Computed values

| Formula | Case | Functional | Remark | Result |
|---|---|---|---|---|
| bare Au(111) | ordered monolayer of the sulfonic acid C12H26O3S (R-SO3H → RSO3* + ½ H2, R = dodecyl), 3.43 molecules per nm², 1 per cell | r2SCAN+rVV10 on rev-vdW-DF2 geometries | this kind of calculation missed its lab check; such changes were mostly too negative; without the herringbone reconstruction | overlayer-induced change in work function ΔW 0.84 eV |
| bare anatase TiO2(101) slab | ordered monolayer of the thiol C11H25NS (R-SH → RS* + H*, R = 11-aminoundecyl, H* on a surface anion), 5.17 molecules per nm², 2 per cell | BEEF-vdW on rev-vdW-DF2 geometries | this kind of calculation missed its lab check; such changes were mostly too negative; protons moved, so the layer isn't quite the equation's product | coating-induced vacuum level shift without band bending -1.15 eV |